Simulation summary

Within DFT-r2SCAN, Ca₆Se₃TeS₂ (No. 12) is found to have a mass density of 3.541 g/cm³, a mean nearest-neighbor separation of 2.906 Å, a unit-cell parameter a of 7.278 Å, a unit-cell parameter b of 12.60 Å, a cell length c of 7.265 Å and a β angle of the conventional unit cell of 109.6 degrees.
Within r²SCAN+rVV10, Al₂Pt₄TiSc (No. 123) is found to have an enthalpy of formation of -1.10 eV/atom.